Computed values

crystal & symmetry & case & method & remark & ⁹³Nb quadrupole coupling constant e²Qq/h [MHz] \\
\hline
monoclinic HfO2 & P21/c & Mg on Hf's site next to Nb on Hf's site, charge 0, spin 1/2, about C1 symmetry, nucleus: Nb with 7 O at 1.84 to 2.31 Å, part of the defect, 4.24 Å from the atom with the most spin & DD-PBE0 on HSE06 geometries & not checked against measurements; this charge is never the stable one & -51.9 \\